[rev-vdW-DF2] tetragonal Mn2InSn (space group P4/mmm) (remark: not the ground state): volume = 17.2 Å³/atom